Simulation summary

r²SCAN+rVV10 gives CaMn2As2 (space group P-3m1, trigonal) a magnetic moment of 0.0 μ_B/atom.